Computed values

| Compound | Case | Method | Remark | Adsorption energy for molecular (undissociated) adsorption, negative if favourable [eV] |
|---|---|---|---|---|
| clean (111) facet of Cu | tricarbonyl(trimethylenemethane)ruthenium adsorbed on a full inhibitor layer of benzenethiol (bound by PhSH → C6H5S* + ½ H2; 5.4 per nm²), less one molecule per cell,, supercell area of 1.48 nm² | optB88-vdW//r2SCAN+rVV10 | not checked against measurements | -0.55 |